Within transition-state theory on rev-vdW-DF2//r2SCAN+rVV10, PH3 adsorbed on OH-terminated amorphous SiO2 (4.1 OH nm⁻²) (in-plane cell area 1.45 nm²) (remark: not checked against measurements; one patch of a glass that a learned potential made; the slab has a lower form) is found to have a Arrhenius activation energy of molecular desorption (250 °C) of 0.35 eV, a log10 of the rate constant of molecular desorption in s⁻¹ (150 °C) of 10.5, a log10 of the rate constant of molecular desorption in s⁻¹ (250 °C) of 11.3, a log10 of the rate constant of molecular desorption in s⁻¹ (350 °C) of 11.9 and a log10 of the rate constant of molecular desorption in s⁻¹ (450 °C) of 12.2.
TiCl4 adsorbed on a full inhibitor layer of acetylacetone (enol) (bound by Hacac → C5H7O2* + ½ H2; 2.5 per nm²) on bare Ru(0001) (1.57 nm² cell) was studied in transition-state theory on rev-vdW-DF2//r2SCAN+rVV10 (remark: not checked against measurements; with estimated vibrations), where its Arrhenius activation energy of molecular desorption (250 °C) equals 0.55 eV, its log10 of the rate constant of molecular desorption in s⁻¹ (150 °C) equals 9.6, its log10 of the rate constant of molecular desorption in s⁻¹ (250 °C) equals 10.9 and its log10 of the rate constant of molecular desorption in s⁻¹ (350 °C) equals 11.7.
Within transition-state theory on rev-vdW-DF2//r2SCAN+rVV10, H2O adsorbed on a full inhibitor layer of 3-hexyne (bound by hexyne → C6H9* + ½ H2; 2.8 per nm²) on TiN (100), bare (in-plane cell area 1.78 nm²) (remark: r2SCAN+rVV10 missed its lab check on layers' densities and losses) is found to have a Arrhenius activation energy of molecular desorption (250 °C) of 0.89 eV, a log10 of the rate constant of molecular desorption in s⁻¹ (150 °C) of 6.0, a log10 of the rate constant of molecular desorption in s⁻¹ (250 °C) of 8.0, a log10 of the rate constant of molecular desorption in s⁻¹ (350 °C) of 9.4 and a log10 of the rate constant of molecular desorption in s⁻¹ (450 °C) of 10.4.
(cyclopentadienyl)tris(dimethylamido)hafnium adsorbed on a full inhibitor layer of butanethiol (bound by BuSH + OH* → C4H9S* + H2O; 3.3 per nm²) on OH-terminated amorphous HfO2 (6.7 OH nm⁻²) (in-plane cell area 1.19 nm²) was studied in transition-state theory on ωB97M-V//r2SCAN+rVV10 (remark: not checked against measurements; one patch of a glass that a learned potential made; with estimated vibrations), where its Arrhenius activation energy of molecular desorption (250 °C) equals 0.89 eV, its log10 of the rate constant of molecular desorption in s⁻¹ (150 °C) equals 8.4, its log10 of the rate constant of molecular desorption in s⁻¹ (250 °C) equals 10.5 and its log10 of the rate constant of molecular desorption in s⁻¹ (350 °C) equals 11.9.